DFT results

ordered Na0.5Li0.5InTe2 in I-4 by r2SCAN+rVV10 -> in-plane (ab) hole effective mass 0.96 m₀, m*h,∥c 0.67 m₀
Rb2TmYS4 in P2/m by r2SCAN+rVV10 -> hole effective mass along [010] 0.63 m₀, hole effective mass along a 0.63 m₀, out-of-plane hole effective mass (⊥ ab) 4.5 m₀
Ba3CoSb2O9 in P-3m1 by r2SCAN+U -> in-plane (ab) hole effective mass 5.3 m₀
Ca6Mg5Al2Si11O36 in P1 by r2SCAN meta-GGA -> hole effective mass mh* at 5° from [010] 12 m₀
C12H14Cl2N2Sn in P21/c by r2SCAN+rVV10 -> hole mass 21° off [10−1] 6.8 m₀, hole effective mass along [010] 7.9 m₀, hole mass 8° off [101] 9.2 m₀
K3TiS3 in C2/m by r2SCAN+rVV10 -> valence-band hole effective mass at an angle of 3° to c 3.6 m₀, hole effective mass at 3° from the a* axis 6.7 m₀
NaCa2AcS4 in P2/m by r2SCAN+rVV10 -> hole mass 12° off [101] 0.71 m₀, hole mass 11° off [10−1] 2.0 m₀, hole effective mass along [010] 3.3 m₀
CH7N9 in P2_1/c by r2SCAN+rVV10 -> m*h,∥c 7.5 m₀, hole effective mass along [010] 20 m₀